vdW-DF2 predicts that NbCl5 adsorbed on bare Ir(111) (coverage 0.98 per nm², intact) (remark: the same calculation in r2SCAN+rVV10 missed its lab check) has an adsorption energy (negative if bound) of -1.40 eV.